Compound; Symmetry; Method; Result
elemental sulfur; No. 152; r2SCAN+rVV10; "mh* (ab plane) 0.95 m_0; hole effective mass along c 0.83 m_0"
Ca3BiP; No. 127; r2SCAN+rVV10; "band gap pressure coefficient 26.7 meV/GPa; calculated dE_g/d ln V -1.10 eV; calculated aV (lowest direct gap) -1.10 eV; B 41.4 GPa"
Mn6Sn2CN; No. 123; r2SCAN; g(EF) 0.33 per eV per atom
RbNaMgP2O7; No. 33; r2SCAN; conduction-band effective mass 0.55 m_0
LaGaTe2; P21/m; r2SCAN with spin–orbit coupling; "energy separation of the spin-split valence bands 0.00 meV; valence-band spin-splitting coefficient α 0.00 eV Å; SOC-induced conduction-band spin splitting 0.00 meV; spin-splitting strength α in the conduction band 0.00 eV Å"
BaRuGe2; P21/m; r2SCAN; "magnitude of the Ru quadrupole coupling constant 18.7 MHz; highest Ru NQR frequency 5.32 MHz"
GdIn; No. 123; r2SCAN; "optical reflectivity R at 450 nm 51 %; optical reflectivity R at 550 nm 52 %; optical reflectivity R at 633 nm 51 %; optical reflectivity R at 650 nm 50 %"
CsK2CuS2; Pnnm; HSE06; calculated bandgap energy 3.41 eV